Relaxed structures from a DFT study of these cases:
- a 2-atom Mn cluster on β-Si3N4(10-10) with 4.5 NH2 and 4.5 NH per nm²
- a single Mn adatom on β-Si3N4(10-10) with 4.5 NH2 and 4.5 NH per nm²
- a 3-atom Mn cluster on β-Si3N4(10-10) with 4.5 NH2 and 4.5 NH per nm²
- a 4-atom Mn cluster on β-Si3N4(10-10) with 4.5 NH2 and 4.5 NH per nm²
- a 5-atom Mn cluster on β-Si3N4(10-10) with 4.5 NH2 and 4.5 NH per nm²
- a 6-atom Mn cluster on β-Si3N4(10-10) with 4.5 NH2 and 4.5 NH per nm²

They can include metastable forms and reference structures, such as a clean host or a free molecule. Learned potentials proposed many of the starting structures, and made any amorphous part.

A slab (H30Mn6N54Si36, net moment 10 μB), relaxed in rev-vdW-DF2 with the first 48 atoms held:
126
Lattice="11.5584 0 0 -1.5723 11.451 0 0 0 27.6" pbc="T T F"
H 10.956 0.417 2
H 8.768 2.326 2
H 6.58 4.234 2
H 4.391 6.142 2
H 2.203 8.051 2
H 0.014 9.96 2
H 4.838 0.961 3.159
H 2.649 2.87 3.159
H 0.461 4.778 3.159
H 9.831 6.686 3.159
H 7.642 8.595 3.159
H 5.454 10.504 3.159
Si 10.872 0.317 3.477
Si 8.683 2.225 3.477
Si 6.495 4.134 3.477
Si 4.306 6.042 3.477
Si 2.118 7.951 3.477
Si -0.071 9.859 3.477
N 5.232 0.477 3.956
N 9.247 0.663 3.975
N 3.044 2.386 3.956
N 7.058 2.571 3.975
N 0.855 4.294 3.956
N 4.87 4.48 3.975
N 10.225 6.203 3.956
N 2.681 6.388 3.975
N 8.037 8.111 3.956
N 0.493 8.297 3.975
N 5.848 10.02 3.956
N 9.863 10.205 3.975
N 0.355 1.511 4.179
N 9.725 3.42 4.179
N 7.536 5.328 4.179
N 5.348 7.237 4.179
N 3.159 9.145 4.179
N 0.971 11.054 4.179
Si 1.998 1.186 4.629
Si -0.19 3.095 4.629
Si 9.18 5.004 4.629
Si 6.991 6.912 4.629
Si 4.803 8.82 4.629
Si 2.614 10.729 4.629
Si 6.138 1.516 4.997
Si 3.95 3.425 4.997
Si 1.761 5.333 4.997
Si -0.427 7.242 4.997
Si 8.943 9.15 4.997
Si 6.754 11.059 4.997
N 2.878 4.415 5.943
N 0.691 6.322 5.944
N 7.26 0.602 5.966
N 5.061 2.503 5.957
N 10.058 8.225 5.958
N 7.874 10.145 5.966
N 2.114 1.285 6.368
N -0.063 3.213 6.373
N 9.288 5.106 6.368
N 7.088 7.001 6.367
N 4.901 8.904 6.37
N 2.719 10.815 6.367
Si 3.237 0.361 7.334
Si 1.041 2.269 7.321
Si 10.407 4.181 7.32
Si 8.217 6.094 7.334
Si 6.037 8.002 7.337
Si 3.851 9.911 7.336
Si 7.397 0.749 7.709
Si 5.199 2.653 7.689
Si 3.037 4.589 7.659
Si 0.85 6.494 7.661
Si 10.196 8.371 7.691
Si 8.011 10.292 7.709
N 4.652 4.242 8.147
N 2.499 6.177 8.079
N 9.04 0.425 8.22
N 6.829 2.33 8.176
N 0.287 8.046 8.155
N 9.655 9.942 8.177
N 4.111 1.475 8.316
N -0.171 5.229 8.348
N 9.189 7.124 8.314
N 6.971 9.066 8.311
N 4.762 10.994 8.311
N 0.158 1.241 8.395
N 9.503 3.174 8.396
N 1.944 3.386 8.35
N 7.332 5.088 8.439
N 0.778 10.803 8.436
N 5.157 6.99 8.459
N 2.96 8.905 8.455
Si 10.106 1.632 8.921
Si 7.878 3.503 8.917
Si 5.698 5.397 8.926
Si 3.516 7.327 8.899
Si 1.309 9.229 8.926
Si -0.868 11.128 8.915
H 2.52 2.793 8.974
H 10.738 5.687 9.011
H 4.177 1.256 9.316
H 9.013 7.11 9.325
H 6.903 8.944 9.32
H 4.731 10.84 9.318
Mn 0.898 4.307 9.989
N 7.826 3.207 10.618
N 5.525 5.149 10.608
N 1.125 9.024 10.615
N -1.146 11.025 10.616
N 10.103 1.62 10.69
N 3.326 7.11 10.663
H 10.452 0.704 11.022
H 9.149 1.831 11.028
H 6.888 3.204 11.021
H 4.728 4.636 11.014
H 0.66 8.198 11.022
H -1.062 10.09 11.018
H 4.23 6.879 11.093
H 2.921 7.964 11.072
H 0.963 0.249 11.183
H 8.439 3.821 11.176
H 6.217 5.441 11.294
Mn 1.984 5.549 11.339
H 1.267 9.78 11.282
Mn -0.143 3.121 11.39
Mn 2.461 2.97 11.592
Mn -0.634 5.694 11.595
Mn 0.944 4.361 12.947
